| crystal | case | theory | Wiberg bond order (WBO) of the aluminum–phosphorus bond to the leaving group | IAO atomic charge at the Al centre [e] | net atomic charge of the leaving P from IAO population analysis [e] |
|---|---|---|---|---|---|
| first transition state for acid hydrolysis with H₃O⁺ of the AlP cluster model AlCl₂(H₂O)-PH₂ at its Al-P bond, in water | 3 further explicit waters, etchant at 1 mol/L, hydrolysis; at this point: H transfer | ωB97M-V/SMD//B3LYP-D4 | 0.73 | 1.07 | -0.09 |